{"formula": "amorphous 1:2:1 indium-gallium-zinc oxide", "case": "Ga atom (neighbours O at 1.83, 1.92, 1.94 and 1.99 Å; H at 1.70 Å; nearest metal Ga at 2.97 Å; 1.7 Å from the defect) at an O vacancy holding two H (charge 0; as two H on metals; the missing O was bonded to 2 In, 1 Ga and 1 Zn; nearest metals Zn at 2.1 Å, In at 2.2 Å, Ga at 2.3 Å, In at 2.4 Å and In at 3.3 Å)", "xc": "LAK ΔSCF on r2SCAN geometries", "remark": "not checked against measurements; a learned potential made the glass", "core-level Ga 2p binding-energy shift (relative to its element's mean in the defect-free film) [eV]": -0.36}
{"formula": "amorphous 4:1:1 indium-gallium-zinc oxide", "case": "Ga atom (with a share of the trapped electrons; neighbours O at 1.85, 1.87 and 1.90 Å; nearest metal In at 2.79 Å; 1.66 Å from the defect) at an O vacancy with one H 3.7 Å away (charge -1; as H on metal; the missing O was bonded to 4 In; the metals nearest to the vacant site are Ga at 1.7 Å, In at 1.7 Å, In at 1.8 Å, In at 3.2 Å and Zn at 3.6 Å)", "xc": "r2SCAN ΔSCF", "remark": "not checked against measurements; a learned potential made the glass; it may ionize in a larger cell; metals trap two of the electrons, and in HSE06 such forms are almost never as stable as charge +1; without the cell's charged background, about 0.2 eV higher per unit of positive charge", "core-level Ga 2p binding-energy shift (relative to its element's mean in the defect-free film) [eV]": -0.64}